DFT results

At the rSCAN level, cubic InLi₂Pd (F4̄3m) shows a calculated bandgap energy of 0.00 eV.